rock-salt RbF (Fm-3m), (001) surface, 11.2 Å film | HSE06@PBE | calculated Eg: 6.78 eV [experiment: bulk RbF (Fm-3m): band gap = 10.4 eV]
BiSbTe3 (Cm), nanosheet, 2 layers thick | r²SCAN+D3(BJ)-ATM | calculated Eg: 0.65 eV
MgAl2H8 (P-3m1) | HSEsol | calculated Eg: 5.58 eV
Ga10AlInP10As2 (P1) | HSE06@PBE | calculated Eg: 1.19 eV
Hf2ZrAl (Pmm2) | r²SCAN | calculated Eg: 0.00 eV
BTaO4 (I41/amd) | HSE06@PBE | calculated Eg: 5.61 eV
SnGeSi4 (Cm) | HSE06 | calculated Eg: 0.90 eV
Si3GeSn2 (Imm2) | PBE | calculated Eg: 0.18 eV
LaYO2I2 (Imma) | r²SCAN+D3(BJ) | calculated Eg: 4.07 eV
W2MoS4Se2 (Cm) | PBE+D3(BJ) | calculated Eg: 0.81 eV
ordered Bi2P2Te0.5S2.5 (P2/m) | AM05 | calculated Eg: 0.00 eV
ThS3 (P21/m) | mBJ | calculated Eg: 2.73 eV